DFT results

When Y3Bi2Se [P-3m1] is calculated with r2SCAN, the average volume per atom is 28.9 Å³ per atom.